{"compound": "TaSiC2", "space_group": "P6_3mc", "method": "PBEsol", "a-axis length [angstrom]": 3.203, "unit cell dimension c [angstrom]": 10.98, "mass density [g/cm³]": 7.930, "nearest-neighbor distance averaged over all atoms [angstrom]": 1.957, "average distance from Si to its 4 nearest neighbors [angstrom]": 1.926}
{"compound": "Pb2Si2CGe3", "space_group": "Pmm2", "method": "LDA", "density of states within about 0.4 eV of the Fermi energy [states/eV per atom]": 0.307}
{"compound": "IrPd", "space_group": "Pmmm", "system": "3 + 3 superlattice", "method": "PET-OMAD-S (machine-learned potential)", "ΔHf [eV atom⁻¹]": 0.05}
{"compound": "CaZrIr4", "space_group": "F-43m", "system": "1 + 1 superlattice", "method": "PBEsol", "ΔHf [eV atom⁻¹]": -0.55}